Simulation summary

- tetragonal KLaZrSnO6 (space group I4/mmm): PBE G_H 82.91 GPa, polycrystalline Young's modulus (Hill) 210.3 GPa, highest Γ-point phonon frequency of the simulation cell 785.2 cm⁻¹
- rhombohedral Sc3AlN4 (space group R-3m): LDA (remark: doubtful: it includes the strain energy of another functional's geometry) formation energy -2.33 eV/atom
- rhombohedral aluminium carbide, neutral Al on the C site (Al(C)) (6-fold site), C-rich chemical potentials, 28 atoms per supercell, biaxial ε_∥ = -1.5% in (0001): BLYP (remark: doubtful: it includes the strain energy of another functional's geometry) ΔE_f 6.74 eV
- cubic Nb3In (space group Pm-3n): PBE calculated density 8.700 g/cm³, mean nearest-neighbour distance 2.736 angstrom, cell parameter a 5.316 angstrom, mean bond length at the In site for 12-fold coordination 2.972 angstrom [observed: a = 5.303 Å (A15, high-pressure synthesised)]
- rhombohedral Pb2SSe (11-20) (space group R-3m), thickness t = 8.6 Å: rev-vdW-DF2 electron affinity χ 3.47 eV
- zinc-blende FeN (space group F-43m): PBE density of states within about 0.4 eV of the Fermi energy 0.642 states/eV per atom
- spinel magnesium indate (space group Fd-3m), neutral missing Mg atom (V(Mg)), 28 atoms per supercell, pure elements as reference: MACE-MPA-0 (machine-learned potential) ΔE_f 8.06 eV
- WC-type ZrS (space group P-6m2), (11-20) surface, 5.2 Å film: PBE E_surf 1.55 J/m^2